Calculated properties

indium gallium oxide (amorphous, 1 In per 1 Ga), O atom (bonded to 3 In and 1 Ga; 3.72 Å from the defect) at an O vacancy (charge +2; the missing O was bonded to 3 In and 1 Ga; nearest metals In at 2.3 Å, Ga at 2.4 Å, In at 2.6 Å, In at 2.8 Å and In at 3.8 Å) by HSE06 on r²SCAN geometries (remark: such values missed their lab check; a learned potential made the glass) => ¹⁷O C_Q 4.39 MHz